crystal  symmetry  system  method  result  experiment
Zn-Pd compound ZnPd3  P63/mmc  -  HSE06  density of states within about 0.4 eV of the Fermi level 0.592 states/eV per atom  -
ordered Ta0.5Nb0.5Mo3  P4/mmm  superlattice period 2 + 2  PBEsol  formation energy -0.10 eV/atom  -
Nb4P2BN  P-3m1  superlattice period 1 + 1  optB88-vdW  theoretical band gap 0.00 eV  -
Cu-Au-Ni-Sn compound CuAuNiSn2  P3m1  -  PET-OMat-S (machine-learned potential)  bulk modulus 97 GPa  -
SrCaGe2O6  Pmma  2 + 2 superlattice  MACE-MPA-0 (machine-learned potential)  shear modulus (Hill average) 116.5 GPa; Young's modulus (Hill average) 281.3 GPa; Poisson's ratio (Hill average) 0.208; longitudinal speed of sound in a polycrystal 7.583 km/s; transverse speed of sound in a polycrystal 4.606 km/s; elastic Debye temperature 678.0 K  -
Hf-Pd-Ni-Al compound HfPdNiAl  F-43m  -  PBEsol  volume 14.9 Å³/atom  -
MgPt2Si2 (magnesium platinum silicide)  Cmcm  -  M11-L  density of states within about 0.4 eV of the Fermi level 0.236 states/eV per atom  -
CuInSe2  P-4m2  -  PBEsol  bulk modulus 64 GPa  CuInSe2 (chalcopyrite, I-42d): bulk modulus 62 GPa
CsKCAs2  Cm  superlattice period 1 + 1  PBEsol  formation energy 0.06 eV/atom  -
TiNbC (titanium niobium carbide)  P3m1  superlattice period 1 + 1  r2SCAN  volume 13.5 Å³/atom  -
ordered Mg0.5Zn0.5O  P4/mmm  superlattice period 1 + 1  r2SCAN  volume 9.5 Å³/atom  -
Sc2BiSb (scandium bismuth antimonide)  P3m1  superlattice period 4 + 4  MACE-MPA-0 (machine-learned potential)  volume 26.7 Å³/atom  -
Cu-In compound Cu3In  P63/mmc  -  SevenNet-0 (machine-learned potential)  formation energy 0.01 eV/atom  -
inverse Heusler Fe2CoGe  -  -  r2SCAN  formation energy -0.12 eV/atom  -
CVMo  P3m1  1 + 1 superlattice  HSE06  theoretical band gap 0.00 eV  CVMo (hexagonal): band gap 0 eV (a metal, no gap)
ordered Pd3Se0.5S0.5  Amm2  superlattice period 1 + 1  PBEsol  density of states within about 0.4 eV of the Fermi level 0.570 states/eV per atom; highest zone-centre vibration of the computed cell 358.1 cm⁻¹  -